C$_2$UV (Pnma), +2.25% [001] uniaxial strain by PET-OMat-S (machine-learned potential) → energy relative to the unstrained cell 5.859 meV/atom, uniaxial stress, positive in tension 7.137 GPa
L21 InNi$_2$U, +1.2% (001) biaxial strain by SevenNet-l3i5 (machine-learned potential) → energy relative to the unstrained cell 2.606 meV/atom, mean in-plane stress, positive in tension 2.055 GPa
Bi$_2$Zn (P-3m1), shear strain of +3.6% between the [1-100] and [0001] directions by DFT-PBEsol (remark: doubtful) → energy relative to the unstrained cell 1.954 meV/atom
Br$_2$O$_6$Sb$_4$Sr (I4/mmm), -1.5% (001) biaxial strain by SevenNet-l3i5+D3(BJ) (machine-learned potential) → energy relative to the unstrained cell 3.922 meV/atom, mean in-plane stress, positive in tension -2.420 GPa